{"compound": "CdAlBiTe", "space_group": "R3m", "method": "r2SCAN meta-GGA", "ΔH_f [eV/atom]": -0.29}
{"compound": "ThCo2Ge2", "space_group": "No. 139", "method": "r²SCAN+DMFT at 600 K with a fixed double counting, paramagnetic, with an assumed rate for phonons", "remark": "with mostly assumed scattering", "electrical resistivity at 600 K from dynamical mean-field theory [μΩ·cm]": 61}
{"compound": "rock-salt VC", "space_group": "Fm-3m", "method": "r2SCAN meta-GGA", "magnetization M [μ_B/atom]": 0.00}
{"compound": "RuAsTe", "space_group": "No. 14", "system": "(100) surface plane", "method": "r²SCAN+rVV10", "E_vac − E_VBM [eV]": 5.24}
{"compound": "Fe2CoCu", "space_group": "I4/mmm", "system": "(001) surface", "method": "r2SCAN meta-GGA", "surface energy [J/m²]": 2.36}
{"compound": "Zr3Pd4Ge4", "space_group": "No. 71", "method": "DFT (PBEsol)", "ρ_calc [g/cc]": 8.96, "E_hull (compound itself excluded from the hull) [meV/atom]": 58, "N(E_F) [per eV per atom]": 0.20}
{"compound": "Sr2La2MgTi3O12", "space_group": "No. 1", "method": "G0W0 with spin-orbit coupling", "computed bandgap energy [eV]": 4.05}
{"compound": "ordered FeGa0.25Al0.75", "space_group": "No. 139", "method": "r2SCAN meta-GGA", "ΔH_f [eV/atom]": -0.15}
{"compound": "Al2SnO5", "space_group": "P-1", "method": "r2SCAN meta-GGA", "ΔH_f [eV/atom]": -2.64}
{"compound": "gallium(III) iodate", "space_group": "No. 173", "system": "(11-20) surface plane", "method": "r2SCAN meta-GGA", "remark": "perhaps lowered by a distortion", "surface energy [J/m²]": 0.49}
{"compound": "MgHf4N5", "space_group": "No. 87", "method": "r2SCAN meta-GGA", "spin polarization P of the electric current (P < 0 for minority spin) [%]": 0.00, "smallest principal value of the plasma frequency tensor [eV]": 5.27, "largest principal plasma frequency [eV]": 7.76, "ρλ [10⁻¹⁶ Ω m²]": 12.5, "product of bulk resistivity and mean free path along the most favourable axis [10⁻¹⁶ Ω m²]": 8.2, "resistivity–mean free path product along the least favorable axis [10⁻¹⁶ Ω m²]": 17.1}
{"compound": "Ni7Ge", "space_group": "No. 225", "system": "(100) surface plane", "method": "r2SCAN meta-GGA", "surface energy [J/m²]": 2.33}
{"compound": "Pr4N3", "space_group": "No. 166", "method": "DFT (PBEsol)", "B_0 [GPa]": 84}
{"compound": "Sr2CaSbO6", "space_group": "No. 14", "system": "start: PBEsol", "method": "G0W0@PBEsol", "Z(E_F) from PBEsol-based G0W0": 0.408, "quasiparticle band narrowing at the Fermi energy (G₀W₀ on top of PBEsol) [%]": 0.00, "PBEsol+G0W0 occupied QP bandwidth [eV]": 3.26}
{"compound": "MoNi5Cu2", "space_group": "I4/mmm", "system": "spin-orbit: if heavy", "method": "r²SCAN with the coupling to phonons", "Sommerfeld coefficient γ (r2SCAN, SOC-corrected where applicable) [mJ/(mol K²)]": 25.13}
{"compound": "TiVS3", "space_group": "No. 11", "method": "r2SCAN meta-GGA", "computed bandgap energy [eV]": 0.00}
{"compound": "KAuSe2", "space_group": "No. 127", "system": "temperature: 300, mass of: K, mass: 133.0", "method": "Boltzmann equation in r²SCAN, with K's mass set to 133", "relative coherence contribution to the lattice thermal conductivity at room temperature (BTE, r2SCAN, one element's mass changed) [%]": 3.80, "four-phonon scattering fraction for heat-carrying modes at room temperature from the Boltzmann transport equation with r2SCAN and an altered atomic mass for one element [%]": 16.8, "mean free path above which phonons carry half of the heat at room temperature (Boltzmann transport equation, r²SCAN, altered mass for one element) [nm]": 10.1, "κ_L along a at room temperature (BTE, r2SCAN, one element's mass modified) [W/(m K)]": 0.56, "phonon thermal conductivity along the b axis at room temperature from r²SCAN Boltzmann transport calculations with the mass of one atomic species modified [W/(m K)]": 0.56, "κ_ph ∥ c (300 K, phonon BTE, DFT-r2SCAN, modified mass for one element) [W/(m K)]": 4.35}
{"compound": "ordered BeGe0.5Si0.5N2", "space_group": "No. 82", "system": "(102) surface plane", "method": "r²SCAN+rVV10", "remark": "may be polar", "surface energy [J/m²]": 2.90}
{"compound": "Ti3H4", "space_group": "No. 227", "method": "r2SCAN meta-GGA", "rigidity modulus [GPa]": 66, "Young's modulus [GPa]": 171}
{"compound": "Rh13Pt3", "space_group": "Amm2", "system": "wavelength: 532, thickness: 10", "method": "PBEsol, from the optical spectrum", "Drude plasma energy ħω_p [eV]": 7.59}
{"compound": "AgIn5Se8", "space_group": "P-42m", "system": "temperature: 300", "method": "HSE06 hybrid DFT", "lattice part of the thermal conductivity parallel to c at room temperature (Boltzmann transport theory, HSE06 hybrid DFT) [W/(m K)]": 1.47}
{"compound": "Sb2TeSe2", "space_group": "R-3m", "method": "HSE06+D3", "ΔH_f [eV/atom]": -0.19}
{"compound": "DyCu6O8Cl", "space_group": "Fm-3m", "method": "Meep, on r²SCAN", "extinction ratio of the wire grid at 193 nm [dB]": 17.7, "transmittance of the wire-grid polariser at a wavelength of 193 nm [%]": 37}
{"compound": "GaAl2N3", "space_group": "No. 8", "method": "Boltzmann equation in the hybrid HSE06", "off-diagonal share of the lattice thermal conductivity at room temperature in an HSE06 BTE calculation [%]": 0.10, "ratio of largest to smallest principal lattice thermal conductivity at room temperature from the phonon Boltzmann equation at the HSE06 level": 1.48, "smallest principal value of the HSE06 BTE lattice thermal conductivity tensor at room temperature [W/(m K)]": 104.59, "phonon ⟨Γ/ω⟩ at room temperature (HSE06, BTE) [%]": 0.27, "κ_l,avg (HSE06, T = 300 K) [W/(m K)]": 129.16}